Calculated properties

Sc6NiAl2 (space group P-62m, No. 189); DFT (r2SCAN); absolute value of eQV_zz/h at the aluminum nucleus 11.7 MHz; position of the highest-frequency peak in the aluminum NQR spectrum 3.51 MHz
zircon-type scandium arsenate; GW (G₀W₀@r²SCAN); calculated E_gap 6.9 eV
GaSeS (space group P1, No. 1); r²SCAN+rVV10; band gap pressure coefficient 71.9 meV/GPa; calculated hydrostatic deformation potential of the gap (dE_g/dlnV) -1.75 eV; calculated direct-gap volume deformation potential aV -1.76 eV; inverse volume compressibility 24.3 GPa
Y6FeSi2S14 (space group P3); r²SCAN shifted to the HSE06 gap; long-wavelength limit of the optical refractive index n∞ 2.38; ε_inf 5.68; refractive index at 589 nm 2.47; double refraction at long wavelengths 0.019; optical anisotropy Δn (589 nm) 0.024; Abbe number Vd 22
Ba(XeF2)5(AsF6)2 (space group Fmmm, No. 69); DFT (r2SCAN); absolute value of eQV_zz/h at the arsenic nucleus 21.3 MHz; position of the highest-frequency peak in the arsenic NQR spectrum 10.7 MHz
Ba2LaMoO6 (space group P2_1/c, No. 14); r²SCAN+U; n(Ba 5p) per atom summed over filled states 5.9; centre of gravity of the occupied Ba 5p states with respect to the top of the valence band -12.45 eV; n(La 5d) per atom summed over filled states 1.3; centre of gravity of the occupied La 5d states with respect to the top of the valence band -3.70 eV; n(La 4f) per atom summed over filled states 0.3; centre of gravity of the occupied La 4f states with respect to the top of the valence band -2.77 eV
Zr3TaS8 (space group R-3m, No. 166); r²SCAN+rVV10; unscreened Drude plasma energy 2.48 eV; smallest principal value of unscreened ħω_p 1.55 eV; lowest plasmon energy 0.95 eV; width of the transparency window above the plasmon 0.74 eV; solar absorptance of an opaque sample 68 %; T_lum (film thickness 10 nm) 38 %
Ni3Cu3Zn2B (space group P-62m, No. 189); DFT (r2SCAN); ε1 at 633 nm 1.4; imaginary relative permittivity (2nk) at 633 nm 26